DFT results

formula & symmetry & case & theory & remark & result \\
\hline
Al at the Ru(0001)/Si-terminated 3C-SiC(111) coincidence interface & - & A = 0.76 nm² per solute, coincidence lattice of 4:3 surface meshes, azimuthal rotation 30°, SiC strained by 1.4% and 1.4% & DFT-r2SCAN & not checked against measurements; an idealized interface, with no sites tried inside the SiC; a lower, rearranged form on a fracture surface isn't counted & free-surface segregation energy from a substitutional site in bulk Ru (negative if bound) (solute on the Ru fracture surface) -1.05 eV \\
α-cristobalite SiO2(101) with 4.9 single silanols per nm² & - & band of the Si-O stretch of OH bonded to Si (mixed with the bend of OH bonded to Si; motion of the slab's own bonds; 6 modes per cell) at the reacting site before the step O-H* + SiMe3(OEt) → O-SiMe2(OEt)* + CH4, 1.6 nm² cell & rev-vdW-DF2 & - & mean length of the stretching bonds 1.645 Å \\
Cl elimination from adsorbed cyclo[CH(SiCl$_{3}$)CHCHCHCH] to adsorbed cyclo[CH(SiCl$_{2}$)CHCHCHCH] plus adsorbed Cl on the Si-terminated Mo$_{5}$Si$_{3}$(110) surface & - & - & r2SCAN+rVV10//rev-vdW-DF2 & the same calculation in rev-vdW-DF2 missed its lab check & activation barrier from the adsorbed reactant 1.11 eV; energy of the transition state relative to the gas-phase reactant -0.72 eV \\
cubic PtAl$_{2}$ & Fm-3m, No. 225 & unsupported Ø 1.14 nm nanowire with [110] axial orientation, made, wire stoichiometry Al$_{16}$Pt$_{9}$, 25 atoms in the 1D unit cell & RPBE on rescaled r2SCAN geometries & not checked against measurements & excess energy over the bulk crystal (0 K, surplus atoms referred to Pt metal) 0.385 eV/atom; excess energy per nominal surface area (0 K, surplus atoms referred to Pt metal) 1.00 J/m² \\
amorphous In-Ga oxide (In:Ga = 1:5) & - & In atom (bonded to 5 O at 2.05 to 2.26 Å), defect-free, quenched sample 4 & DFT-r2SCAN & such values missed their lab check, which had only other elements; a learned potential made the glass & quadrupole coupling C_Q of ¹¹⁵In -161 MHz; field-gradient asymmetry η 0.67 \\
monoclinic HfO$_{2}$ & P2$_{1}$/c, No. 14 & Lu–W defect pair (Lu$_{Hf}$–W$_{Hf}$), charge 0, spin 1/2, about C1 symmetry, nucleus: O with 1 W at 1.93 Å and 2 Hf at 2.15 to 2.17 Å, 1.93 Å from the atom with the most spin & PBEsol on HSE06 geometries & - & isotropic ¹⁷O hyperfine coupling a 3.40 MHz; axial ¹⁷O hyperfine coupling b (A∥ = a + 2b) -5.22 MHz; net spin on the atom (in its Voronoi cell) 0.034 electrons \\
GaN(10-10) terminated by Ga–NH$_{2}$ and N–H groups (one per surface Ga and N, respectively) & - & reaction N-H* + TiCl4 → N-TiCl3* + HCl (first ligand exchange), A$_{cell}$ = 0.99 nm² & r2SCAN+rVV10 & - & zero-point correction to the activation barrier (from the adsorbed state) 0.00 eV; zero-point correction to the transition-state energy (relative to the separated reactants) 0.01 eV; zero-point correction to the adsorption energy before reaction 0.01 eV; zero-point correction to the reaction energy (from the separated reactants to the separated products) -0.14 eV \\
amorphous indium gallium zinc oxide with an atomic ratio of In:Ga:Zn = 10:1:1 & - & O atom (bonded to 2 In and 1 Ga; 3.34 Å from the defect) at an O vacancy (charge +2; the missing O was bonded to 2 In and 1 Zn; nearest metals In at 2.4 Å, Zn at 2.5 Å, In at 2.6 Å, In at 3.3 Å and In at 3.6 Å) & LAK on r2SCAN geometries & such values missed their lab check; a learned potential made the glass; the structure isn't a minimum in HSE06; includes a lasting rearrangement of the glass & quadrupole coupling C_Q of ¹⁷O 4.66 MHz \\
Mn at the Ir(111)/3C-SiC(111) coincidence interface with Si-terminated SiC & - & A = 0.77 nm² per solute, coincidence lattice of 4:3 surface meshes, azimuthal rotation 30°, SiC strained by 1.9% and 1.9% & DFT-PBEsol & the same calculation in r2SCAN missed its lab check; an idealized interface, with no sites tried inside the SiC; the conductor would break within itself first & Rice-Wang change in the work of separation per solute atom (negative if embrittling) (solute on the Ir fracture surface) -0.12 eV \\
amorphous In-Zn-O with In:Zn = 1:5 & - & O atom (bonded to 5 Zn; 2.71 Å from the defect) at an O vacancy (charge 0; the missing O was bonded to 2 In and 2 Zn; nearest metals In at 1.5 Å, Zn at 2.0 Å, In at 2.5 Å, Zn at 2.5 Å and Zn at 3.3 Å) & LAK on r2SCAN geometries & such values missed their lab check; a learned potential made the glass; includes a lasting rearrangement of the glass & quadrupole coupling C_Q of ¹⁷O -2.02 MHz \\
formation of SiClI* and an adsorbed iodine atom from SiClI$_{2}$* on silicon-terminated C49-type TiSi$_{2}$(021) (Miller indices for a < c < b) & - & - & harmonic transition-state theory on RPBE//rev-vdW-DF2 & the surface itself rearranges; further bonds break past the saddle & log10 of the backward rate constant in s⁻¹ (300 °C, per site at unit coverages) 2.5 \\
near-interface Al vacancy in Al$_{2}$O$_{3}$/Al$_{0.25}$Ga$_{0.75}$N(0001) & - & Al$_{0.25}$Ga$_{0.75}$N (0001) Ga-face against Al$_{2}$O$_{3}$, interface 1, 6.0 Å into Al$_{0.25}$Ga$_{0.75}$N, site bonded to 4 N & DFT-HSE06 & one site in one model; this method missed its lab check & vertical level above valence band of Al0.25Ga0.75N (charge -2 to -3) 3.19 eV; relaxation energy after the vertical transition (charge -2 to -3) 0.73 eV; vertical level above valence band of Al0.25Ga0.75N (charge -3 to -2) 1.88 eV; relaxation energy after the vertical transition (charge -3 to -2) 0.59 eV; mass-weighted displacement ΔQ between the charge states (-2/-3) 1.7 amu^½ Å \\
extra Rh atom in amorphous SiOₓ with x = 1.5 & - & lowest-energy site per supercell, averaged over supercells & HSE06 on r2SCAN geometries & not checked against measurements; the glass is a bond-switching model; charge or spin leaves the guest in some cells; inside a band & transition level above valence band (+3/+2) -1.01 eV; transition level above valence band (+2/+1) -0.17 eV \\
amorphous-phase GeS$_{2}$ & - & one HF molecule, at one cell's bottleneck, in a ring of 8 Ge and 8 S atoms, centred 2.41 Å from the nearest atom of the undisturbed glass, closest contact H to S 1.97 Å & PBE0-D3(BJ) on r2SCAN+rVV10 geometries & not checked against measurements; a learned potential made the glass & barrier to permeation (highest point of the easiest path through the glass, relative to the free gas) 0.05 eV; barrier to diffusion (highest point of the easiest path through the glass, relative to the lowest site) 0.45 eV \\
antipolar orthorhombic (Pbca) Hf0.5Zr0.5O2 & - & clamped to the polar phase's (101) plane at -1% biaxial strain, in its own lowest orientation, one quasi-random Hf16Zr16O64 cell & r2SCAN+rVV10 & not checked against measurements & energy relative to the polar Pca21 film -21.1 meV per formula unit \\
reaction Ni(Me-amd)2* → Ni(CH3NC(CH3)NCH2)(Me-amd)* + H* on Al/Ni-terminated NiAl(110) precovered with 12.2 Al per nm² & - & 1.64 nm² cell, Me-amd: N,N'-dimethylacetamidinate & RPBE//rev-vdW-DF2 & the surface itself rearranges; the clean surface was searched harder than the layer; it binds differently on the clean surface & energy of the transition state less that on the clean surface, both relative to the gas -1.60 eV \\
cubic SrTiO$_{3}$ & - & interstitial Ar (Ar$_{i}$) & DFT-HSE06 & the carriers may be the host's own; a lower state may be missing; the guest may have taken a host atom's site; this method missed its lab check & lowest stable charge 0.00 e \\
ZB GaAs & - & Te–vacancy defect pair (Te$_{As}$–V$_{Ga}$), charge -1, spin 1/2, about Cs symmetry, nucleus: As with 3 Ga at 2.42 to 2.45 Å, 3.68 Å from the atom with the most spin, mean of 2 alike & PBEsol on HSE06 geometries & sensitive to the k-mesh; the isotropic part lacks core polarization; in a test radical the isotropic part was over 25% off the all-electron value & isotropic ⁷⁵As hyperfine coupling a 77.7 MHz; axial ⁷⁵As hyperfine coupling b (A∥ = a + 2b) 16.1 MHz \\
zincblende Si$_{0.5}$Ge$_{0.5}$ & - & Ni-for-Si substitution (Ni$_{Si}$), an ordered alloy, charge -1, spin 1/2, about Cs symmetry, nucleus: Ge with 4 Si at 2.40 Å, 6.1 Å from the atom with the most spin, mean of 2 alike & DFT-HSE06 & not the lowest state that a search found; not HSE06's ground state; the isotropic part lacks core polarization & principal ⁷³Ge hyperfine value (smallest in size) -6.35 MHz; principal ⁷³Ge hyperfine value (middle in size) -6.57 MHz; principal ⁷³Ge hyperfine value (largest in size) -9.12 MHz \\
ordered Hf$_{0.5}$Zr$_{0.5}$O$_{2}$ & Pc, No. 7 & Mn-for-Hf substitution (Mn$_{Hf}$), polar orthorhombic phase, Hf and Zr in alternate (001) planes, charge -1, spin 2, about C1 symmetry, nucleus: O with 2 Zr at 1.97 to 2.09 Å and 1 Mn at 2.12 Å, 2.12 Å from the atom with the most spin & DFT-HSE06 & - & isotropic ¹⁷O hyperfine coupling a -13.3 MHz; axial ¹⁷O hyperfine coupling b (A∥ = a + 2b) -2.59 MHz; quadrupole coupling eQVzz/h of ¹⁷O 1.34 MHz; field-gradient asymmetry η 0.88; net spin on the atom (in its Voronoi cell) 0.076 electrons; net s spin on the atom (in its PAW sphere) 0.006 electrons \\
tetragonal HfO$_{2}$:Ca,W (P42/nmc, 6.25% Ca and 6.25% W relative to all cations) & - & fully relaxed Hf$_{28}$Ca$_{2}$W$_{2}$O$_{64}$ supercell, one special quasi-random structure & DFT-HSE06 & the same calculation in r2SCAN+rVV10 missed its lab check; the tetragonal cell is distorted, and is tetragonal only on average; linear only in small fields; functionals disagree widely & mean static permittivity (at fixed strain) 49.6; lowest principal static permittivity (at fixed strain) 20.2; middle principal static permittivity (at fixed strain) 43.8; highest principal static permittivity (at fixed strain) 85.0 \\
near-interface Si vacancy with added H at HfSiO$_{4}$ on Si(001) & - & 3.1 Å inside the Si from interface 1, where its top (001) surface meets HfSiO$_{4}$ & DFT-r2SCAN & one site in one model; shallow levels aren't counted; includes a wider rearrangement of the stack; its depth differs with its charge & stable charge with the Fermi level at the VBM of Si 1 e; stable charge with the Fermi level at the CBM of Si -1 e \\
cubic Y2O3 & Ia-3 & Ge on Y's site next to Ge on Y's site, in its lowest form at each charge & DFT-r2SCAN & not checked against measurements & lowest principal value of the elastic dipole (positive if it expands the crystal) (charge 0) -8.8 eV; middle principal value of the elastic dipole (positive if it expands the crystal) (charge 0) -4.8 eV; highest principal value of the elastic dipole (positive if it expands the crystal) (charge 0) -2.9 eV \\
amorphous Ga-Zn-O with Ga:Zn = 5:1 & - & O atom (neighbours Ga at 1.89 Å (which has 5 O), Ga at 1.91 Å (3 O), Ga at 2.03 Å (5 O), Zn at 2.38 Å (5 O); 2.5 Å from the defect) at an O vacancy with two H 2.3 and 2.4 Å away (charge +1; as H2; the missing O was bonded to 3 Ga; the metals nearest to the vacant site are Ga at 1.7 Å, Ga at 2.6 Å, Ga at 2.8 Å, Ga at 2.9 Å and Ga at 3.4 Å) & LAK on r2SCAN geometries & a learned potential made the glass; this form is never the stable one in HSE06 & net s spin on the atom (in its PAW sphere) 0.007 electrons; net p spin on the atom (in its PAW sphere) 0.052 electrons \\
amorphous In-Ga-Zn oxide (In:Ga:Zn = 3:1:1) & - & O atom (bonded to 3 In; 2.95 Å from the defect) at an O vacancy (charge 0; the missing O was bonded to 3 In; nearest metals In at 1.7 Å, In at 1.9 Å, In at 2.0 Å, In at 3.6 Å and Zn at 3.7 Å) & LAK on r2SCAN geometries & such values missed their lab check; a learned potential made the glass & quadrupole coupling C_Q of ¹⁷O 3.22 MHz \\
clean W(110) surface & - & band of the bend of NH bonded to C and two W (mixed with the bend of CH bonded to two C and W; the higher in wavenumber of 2 such; 2 modes per cell) at the reacting site after the step aniline → NHPh* + H* (aniline dissociates at a bond to H), 1.1 nm² per periodic cell & r2SCAN+rVV10 & such values missed their lab check in r2SCAN+rVV10; the product may have lower forms & harmonic wavenumber of the band's lowest mode 1200 cm-1; harmonic wavenumber of the band's highest mode 1223 cm-1 \\
reaction Mo((CH3)3CN)2(N(CH3)2)2* → Mo((CH3)3CN)2(CH3NCH2)(N(CH3)2)* + H* on Si-terminated tetragonal MoSi2(112) precovered with 19.4 Mo per nm² & - & slab cell with a surface area of 1.65 nm² & rev-vdW-DF2 & this method missed its lab check on clean surfaces' barriers; only an estimate, as no saddle converged & energy of the transition state relative to the gas-phase reactant -5.79 eV \\
decomposition of surface-bound CCHC(O)O to surface-bound CCHCO and oxygen adatom on Pt(111) & - & - & harmonic transition-state theory on RPBE//rev-vdW-DF2 & - & log10 of the forward rate constant in s⁻¹ (200 °C) -4.0; log10 of the forward rate constant in s⁻¹ (300 °C) -1.0; log10 of the forward rate constant in s⁻¹ (400 °C) 1.1; log10 of the backward rate constant in s⁻¹ (300 °C, per site at unit coverages) 3.5 \\
clean Ni(111) surface & - & surface Ni atom (bonded to 9 Ni, and to Ti of the adsorbate; level with the adsorbate-free surface's top heavy atom; one of 2 alike) beside the adsorbed product of the step Ti(NMe2)4 → Ti(NMe2)3* + NMe2*, 1.20 nm⁻² coverage & r2SCAN ΔSCF on r2SCAN+rVV10 geometries & its lab check passed, but had no case like this; its calibration, in a metal, may not carry over; the product may have lower forms; about the mean of a spin-split line & core-level Ni 2p3/2 binding energy (from the Fermi level, calibrated to one measured line) 851.89 eV \\
hexagonal La$_{2}$O$_{3}$ & - & Hf-for-La substitution (Hf$_{La}$), total magnetization (μB): 0 for q = +1, 1 for q = 0, metastable minimum for q = +1 & DFT-HSE06 & a lower state was found; one charge is never the lowest (negative U) & transition level above valence band (+1/0) 4.79 eV; transition level below conduction band (+1/0) 0.45 eV \\
adsorbed SiH$_{2}$CH$_{3}$ on the silicon-terminated (10-12) surface of TaSi$_{2}$ already bearing 7.9 CH$_{3}$ per square nanometer & - & slab cell with a surface area of 1.53 nm² & RPBE//rev-vdW-DF2 & the same calculation in rev-vdW-DF2 missed its lab check on clean surfaces; the surface itself rearranges; the layer rearranges into a higher form than its reference, and a lower one may exist; an adsorbed state may be short-lived; the layer has a lower arrangement that the search missed & formation energy (against CH4(g), SiH4(g) and H2(g)) 1.45 eV; change in adsorption energy from the clean surface (positive if weaker) 1.50 eV \\
cubic Mo & Im-3m, No. 229 & Ta_Mo-C_i pair, 2.22 Å pair in a 108-site cell, 4 host atoms common to both first shells, C–Mo coordination number 5 & DFT-r2SCAN & - & change in the relaxation volume on pairing 0.0 Å³; largest displacement of a host atom 0.37 Å; Bader charge of Ta 0.82 e; shortest Ta-Mo distance 2.77 Å; displacement of Ta off the lattice site 0.05 Å; Bader charge of C -1.55 e \\